Calculated properties

[DFT-PBEsol] PuS [Pm-3m]: elastic constant C12 = 63.41 GPa, elastic constant C44 = 51.43 GPa, largest spin moment on one atom = 5.548 μB, Poisson's ratio (Hill average) = 0.276, longitudinal speed of sound in a polycrystal = 3.725 km/s, transverse speed of sound in a polycrystal = 2.073 km/s
[rev-vdW-DF2] monoclinic SOCl₂ [P2₁/c, No. 14], at p = 4 GPa (remark: doubtful): hole mass (harmonic mean over directions) = 2.642 m_e
[HISS] rhombohedral NbSnPtTe₆ [R3, No. 146], under biaxial strain of +1% in the (0001) plane (remark: doubtful): density of states within about 0.2 eV of the Fermi level = 0.344 states/eV per atom
[DFT-HSE06] GeSn6C [R3m], at 8 GPa: computed band gap = 0.0 eV
[DFT-PBEsol] BaCu2O2 [I41/amd], +3% biaxial strain in the (110) plane: energy relative to the unstrained cell = 8.415 meV/atom, mean in-plane stress, positive in tension = 2.990 GPa
[DFT-PBEsol] La3RuIn [Fmmm]: volume = 27 Å³ per atom
[optB88-vdW] monoclinic ordered WSTe₀.₇₅Se₀.₂₅ [Cm, No. 8], -0.8% uniaxial strain parallel to [010] (remark: doubtful: the gap is so narrow that the bands may be crossed or inverted): computed smallest direct gap = 0.247 eV
[DFT (LDA)] CoCu5Pd3 [Imm2], at 10 GPa: density of states within about 0.2 eV of the Fermi level = 0.920 states/eV per atom, spin polarisation near the Fermi level = -65.98 %, largest spin moment on one atom = 1.636 μB
[DFT (LDA)] rhombohedral NaNCO [R3m, No. 160], under biaxial strain of +2.4% in the (0001) plane: hole mass (harmonic mean over directions) = 2.472 m_e, energy relative to the unstrained cell = 2.155 meV/atom, mean in-plane stress, positive in tension = 1.074 GPa
[GLLB-SC] monoclinic PNO [Cc, No. 9]: mean electron effective mass = 1.25 electron masses
[rev-vdW-DF2] GaAlTe2 [P-6m2]: elastic constant C13 = 9.42 GPa, elastic constant C33 = 27.31 GPa, elastic constant C44 = 9.26 GPa, Poisson's ratio (Hill average) = 0.236
[DFT-r2SCAN] orthorhombic La₂O₃ [Pnma, No. 62], under biaxial strain of -1% in the (100) plane: hole mass (harmonic mean over directions) = 2.213 m_e, energy relative to the unstrained cell = 2.218 meV/atom, mean in-plane stress, positive in tension = -2.102 GPa
[SOGGA] cubic CoO [Fm3̄m, No. 225], under biaxial strain of +1.6% in the (110) plane (remark: not the ground state): net magnetic moment = 1.3 μB per atom
[DFT-PBEsol] orthorhombic PtPd₂Ga [Fmmm, No. 69]: volume = 15 Å³ per atom
[rev-vdW-DF2] monoclinic ordered Sn₀.₅Ge₀.₅Se [P2₁/m, No. 11]: energy relative to the P21/c order = 8.905 meV/atom
[rev-vdW-DF2] trigonal WVSTe₃ [P3m1, No. 156]: net magnetic moment = 0.1 μB per atom